With scalar-relativistic r2SCAN, we obtain for the isolated neutral Cl–Mn diatomic system (lowest-lying electronic state obtained) a HOMO energy at 0.5 Å of -5.35 eV, a HOMO energy at 0.6 Å of -6.01 eV, a HOMO energy at 0.7 Å of -4.97 eV, a HOMO energy at 0.8 Å of -5.43 eV, a HOMO energy at 0.9 Å of -4.89 eV and a HOMO energy at 1 Å of -4.76 eV.

Calculations on the reaction HfCpCl3 → HfCl3* + C5H5* (HfCpCl3 = trichloro(cyclopentadienyl)hafnium) at a full inhibitor layer of acetylacetone (enol) (bound by Hacac → C5H7O2* + ½ H2; 2.7 per nm²) on clean Cu(111) (1.48 nm² periodic slab, gas held at 10 Pa) with transition-state theory on optB88-vdW//r2SCAN+rVV10 (remark: not checked against measurements; from a constrained structure, not a true saddle; the inhibitors move aside, over an unknown barrier; with estimated vibrations) yield an Arrhenius activation energy for reaction from the adsorbed state (250 °C) of 1.01 eV, a log10(k/s⁻¹) from the adsorbed state at 250 °C of 3.4 and a log₁₀ of the forward reaction rate per surface site (s⁻¹) at 250 °C, back reaction ignored of -3.5.

With PBE0-D3(BJ)//ωB97X-D3(BJ), we obtain for the gas-phase dissociative electron attachment e⁻ + GaHMe2 → GaMe2 + H⁻ (remark: not checked against measurements) a reaction threshold energy from thermochemistry at 0 K of 2.70 eV.

Calculations on Ni-site S at the (011) twin boundary in NiSi (MnP structure type) (substitutional at a Ni site 2.9 Å from the GB plane, one solute per 0.66 nm²) with r²SCAN (remark: not checked against measurements) yield a solute segregation energy, referenced to a substitutional site in bulk NiSi (negative values favour segregation) of -0.33 eV.

With RPBE//rev-vdW-DF2, we obtain for NH₃ on Rh(111) (lateral cell area: 1.01 nm²) (remark: at best metastable in rev-vdW-DF2) a coverage-averaged adsorption energy at 7.9/nm², per adsorbate, negative when stable of 0.10 eV.

Calculations on SiClI₂* → SiClI* + I* on the Si-terminated TaSi₂(101̄2) surface with harmonic transition-state theory on rev-vdW-DF2 (remark: this method missed its lab check on barriers) yield a log₁₀ of the forward rate constant kf (s⁻¹) at 200 °C of 11.7, a log₁₀ of the forward rate constant kf (s⁻¹) at 300 °C of 11.8 and a log₁₀ of the forward rate constant kf (s⁻¹) at 400 °C of 12.0.

Calculations on the gas-phase dissociation SiClI → SiI + Cl with CCSD(T)//ωB97X-D3(BJ) (remark: not checked against measurements) yield a BDE at 0 K of 4.24 eV.

Calculations on the reaction Ru(tmm)(CO)3 → Ru(tmm)(CO)2* + CO (Ru(tmm)(CO)3 = tricarbonyl(trimethylenemethane)ruthenium) at a full inhibitor layer of acetylacetone (enol) (bound by Hacac + NH2* → C5H7O2* + NH3; 3.4 per nm²), less one molecule per cell, on amorphous Si3N4 with 4.3 NH2 and 4.3 NH per nm² (1.16 nm² cell) with r2SCAN+rVV10 (remark: not checked against measurements; from a constrained structure, not a true saddle; its edge-sharing tetrahedra may be unusually reactive; one patch of a glass that a learned potential made; the slab has a lower form) yield an apparent barrier (transition state vs. separated reactants) of 1.24 eV, an activation barrier relative to the adsorbed state of 1.89 eV and a TS energy on the inhibited surface relative to that on the uninhibited surface, each at its best site of 0.32 eV.

With rev-vdW-DF2, we obtain for an interstitial O atom beneath the Al₃Ti(110) surface with Al termination (10.0 O/nm² adlayer (7 per cell), weakest-bound atom placed in its most stable position 2.15 to 5 Å beneath the surface, all others adsorbed) (remark: the layer reconstructs the surface, and other reconstructions may be lower) a maximum displacement d_max of any host atom in response to all O in the supercell of 1.05 Å and a substrate deformation energy per supercell caused by all its O atoms of 2.29 eV.

Calculations on the reaction CH2C(CH2)CO* → CH2CCH2* + CO* on Ru(10-11) with harmonic transition-state theory on r2SCAN+rVV10//rev-vdW-DF2 (remark: the same calculation in rev-vdW-DF2 missed its lab check on barriers) yield a log₁₀ of the forward rate constant kf (s⁻¹) at 200 °C of 8.0, a log₁₀ of the forward rate constant kf (s⁻¹) at 300 °C of 9.1, a log₁₀ of the forward rate constant kf (s⁻¹) at 400 °C of 9.8 and a log10(k_rev/s⁻¹) at 300 °C, per site at unit coverages of 1.1.

With r²SCAN, we obtain for the N_O-S_O complex in monoclinic HfO₂ (charge -1, on the O site with 3 Hf at 2.04 to 2.14 Å and the O site with 4 Hf at 2.14 to 2.25 Å, atom: S with 5 Hf at 2.37 to 3.18 Å and 8 O at 2.67 to 3.01 Å, part of the defect) a ground-state q_Bader(S) of -1.12 e.

Calculations on the reaction Al(CH3)* + F* + Al(CH3)3(g) → Al(CH3)2* + AlF(CH3)2(g) at a top Al atom (originally bonded to 3 F and 3 O) on surface-fluorinated α-Al₂O₃(0001), 10.2 F nm⁻² (restructured surface, 1.37 nm² supercell) with RPBE//r2SCAN+rVV10 (remark: not checked against measurements; a state may be metastable; the starting site has a lower form; the surface has many rebuilt forms, and lower ones may exist) yield a reaction energy for uptake of the ligand of 1.12 eV.

With optB88-vdW//rev-vdW-DF2, we obtain for cyclo[CH(CH₂CH₃)CH₂CH₂CH₂CH₂CH₂]* on Mo(111) (remark: the same calculation in rev-vdW-DF2 missed its lab check on binding energies) a harmonic Gibbs free energy of adsorption at 10 Pa and 200 °C of 0.34 eV, a harmonic Gibbs free energy of adsorption at 10 Pa and 300 °C of 0.59 eV and a harmonic Gibbs free energy of adsorption at 10 Pa and 400 °C of 0.84 eV.

With transition-state theory on ωB97M-V//r2SCAN+rVV10 with a CCSD(T) cluster correction, we obtain for the reaction Ge-H* + SiCl4 → Ge-SiCl3* + HCl (ligand exchange on a hydrogen-ended surface) on Ge(100) (2×1) surface with two H per dimer, one on each dimer atom (lateral cell area of 1.28 nm²) (remark: not checked against measurements) a lg(k/s⁻¹), adsorbed state → TS, at 300 °C of -5.0 and a lg(k/s⁻¹), adsorbed state → TS, at 400 °C of -2.3.

With HSE06, we obtain for interstitial H next to interstitial O in InGaZnO4 (P2/m) (Ga and Zn ordered in rows, charge 0, spin 1/2, about C1 symmetry, nucleus: Zn with 5 O at 1.96 to 2.05 Å, 2.05 Å from the atom with the most spin) (remark: this charge is never the stable one; the isotropic part lacks core polarization) a principal component of A(⁶⁷Zn) with the smallest absolute value of -17.6 MHz, an intermediate-magnitude principal value of the ⁶⁷Zn hyperfine tensor of -19.8 MHz and a ⁶⁷Zn principal hyperfine coupling constant (largest in magnitude) of -21.2 MHz.

Calculations on Nb grown pseudomorphically on Ru(0001) (2 atomic layers thick) with r2SCAN+rVV10 yield an electronic work function (EWF) of 5.29 eV, a nearest-neighbor distance from the first layer to substrate Ru of 2.85 Å, a Bader partial charge per atom in the first layer of 0.34 e, a top-layer spin magnetic moment per atom (Hirshfeld, absolute value) of 0.00 Bohr magnetons and a top-layer d-band center, εd − EF of 0.90 eV.

Calculations on cyclo[CH(SiH)CHCHCHCH]* → cyclo[CH(Si)CHCHCHCH]* + H* on Ru/Si-terminated CsCl-type RuSi(110) with optB88-vdW//rev-vdW-DF2 (remark: the same calculation in rev-vdW-DF2 missed its lab check) yield an activation energy from the adsorbed reactant of 0.75 eV.

With B2GP-PLYP-D3(BJ)//ωB97X-D3(BJ), we obtain for gaseous HfClBr (name: bromochlorohafnium) (remark: not checked against measurements) a vertical ionisation energy (VIE) of 7.97 eV, an adiabatic ionization potential of 7.39 eV, a vertical first electron affinity of 1.32 eV, an electron affinity E(optimized neutral) − E(optimized anion) of 1.39 eV and a VDE of the anion of 1.50 eV.

Calculations on gaseous ZrCl(OMe)2⁻ (singlet, anion of: chlorodimethoxozirconium) with ωB97X-D3(BJ) yield a net atomic charge of zirconium in the Hirshfeld scheme of 0.06 e, a net atomic charge of chlorine in the Hirshfeld scheme of -0.38 e and a charge on each OCH3 ligand (Hirshfeld) of -0.34 e.

With r2SCAN-D4//ωB97X-D3(BJ), we obtain for the dissociation of gaseous MoCl₂(OH) into MoCl₂ and OH (remark: not checked against measurements) a BDE at 0 K of 4.27 eV.

Calculations on the fragmentation pathway [IrOF₃]⁺ → IrOF₂ + [F]⁺ (gas phase) with ωB97M-V//ωB97X-D3(BJ) (remark: not checked against measurements) yield a dissociation energy (T = 0 K) of 8.80 eV.

With HSE06, we obtain for interstitial O in non-crystalline Ga-Zn oxide of metal ratio Ga:Zn = 5:1 (at a site where it rests at charge 0 as a peroxide ion, with O bonded to Ga at 1.87 Å, and O bonded to Ga at 1.87 Å, Ga at 2.11 Å) (remark: a learned potential made the glass; not checked against measurements, and a related check on crystals missed; a single hole may be bound too weakly; one site in one model; includes a lasting rearrangement of the glass) an effective correlation energy U of -0.75 eV.

Calculations on the aqueous oxidation of the Ge-H bond of GeH(SiH3)(OH)-H (a cluster model of SiGe) by peracetic acid (3 further explicit waters, etchant at 1 mol/L, one-step oxidation) with ωB97M-V/SMD//B3LYP-D4 (remark: this method missed its lab check; probably too high, as this functional overestimates saddles with a long O-O bond) yield a transition-state free energy relative to infinitely separated reactants at 25 °C (Ge–O and H–O bonds form as Ge–H and O–O bonds break) of 124.1 kJ/mol.

With ωB97X-D3(BJ), we obtain for the bimolecular gas-phase exchange MoF₆ + AlH₃ → MoHF₅ + AlH₂F a relative entropy ΔS of the singlet TS in step 1 of 2 at 298 K and 1 bar (separated reactants as zero) of -123.1 J/(mol K) and a ZPE correction to the TS enthalpy relative to the isolated reactants (singlet surface, step 1 of 2) of 8.1 kJ/mol.

With r²SCAN, we obtain for Mn-doped Σ9 (114)[11̄0] symmetric tilt grain boundary of fcc Ir (one impurity atom per 1.25 nm²) (remark: not checked against measurements; the parted cell's thin grains changed as it relaxed) a segregation energy to the free surface, referenced to a substitutional solute in bulk Ir, most favourable site on either fracture surface (negative favours segregation) of -0.64 eV.

Calculations on the point defect O_N in wurtzite AlN (P6₃mc) (orientationally averaged, 1×10²⁰ cm⁻³ defects in the -1 charge state, O displaced from the lattice site on relaxation, without phonon–carrier scattering) with HSE06 (partly with r2SCAN force constants) + T-matrix and Boltzmann transport (remark: the same calculation in r2SCAN missed its lab check on dopants that give free carriers) yield a κ_lat at 300 K with the defects modeled as pure mass disorder of 339 W/m·K.

With r²SCAN, we obtain for the Σ3 (112)[1-10] symmetric tilt CSL boundary in CsCl-type RuAl with Al substituted by Cl (substituting for Al 1.4 Å from the boundary plane, one solute atom per 0.87 nm²) (remark: not checked against measurements; the host has moments that may be an artifact) a solute segregation energy, referenced to a substitutional site in bulk RuAl (negative values favour segregation) of -0.87 eV.

Calculations on S⁻ formation from gas-phase CaS by electron attachment with loss of atomic Ca with CCSD(T)//ωB97X-D3(BJ) (remark: not checked against measurements) yield a reaction threshold energy from thermochemistry at 0 K of 1.15 eV.

With HSE06, we obtain for the point defect Sb_Hf in 1T-HfS₂ (remark: this charge state isn't settled) a dNN(Sb–S) at q = +1 of 2.50 Å, a Sb displacement from the ideal lattice site, charge state +1 of 0.00 Å, a dNN(Sb–S) at q = -1 of 2.62 Å and a Sb displacement from the ideal lattice site, charge state -1 of 0.01 Å.

With r2SCAN ΔSCF, we obtain for an amorphous oxide with a metal composition of In:Ga:Zn = 2:1:2 (sample 1, generated by quenching, no defect introduced) (remark: such values missed their lab check; a learned potential made the glass) a shift in the average binding-energy separation (O 1s minus In 3d) with respect to crystalline In₂O₃ of 0.12 eV, a shift in mean XPS binding energy difference (O 1s − Ga 2p), referenced to crystalline β-phase Ga₂O₃ of -0.30 eV and a shift in the average binding-energy separation (O 1s minus Zn 2p) with respect to crystalline ZnO of -0.45 eV.

With r²SCAN, we obtain for an O atom (bonded to 3 Ga; 3.49 Å from the defect) at an O vacancy holding two H (charge +2; as one H on metal and a hydroxyl; the missing O was bonded to 2 In, 1 Ga and 1 Zn; nearest metals Ga at 1.7 Å, In at 2.2 Å, Zn at 2.6 Å, In at 2.7 Å and Ga at 3.7 Å) in amorphous In-Ga-Zn oxide (In:Ga:Zn = 1:3:2) (remark: such values missed their lab check; a learned potential made the glass) a ¹⁷O NMR quadrupolar coupling parameter C_Q of 4.40 MHz and an asymmetry ηQ of the quadrupole coupling tensor of 0.23.

Calculations on an O atom (neighbours Ga at 1.86 Å (which has 4 O), Zn at 1.99 Å (4 O), Zn at 1.99 Å (4 O), In at 2.24 Å (6 O)) in amorphous In-Ga-Zn oxide (In:Ga:Zn = 5:1:6) (defect-free, quenched sample 3) with LAK ΔSCF on r2SCAN geometries (remark: not checked against measurements; a learned potential made the glass) yield a XPS chemical shift ΔEb of the O 1s level relative to its mean in the defect-free film of 0.22 eV.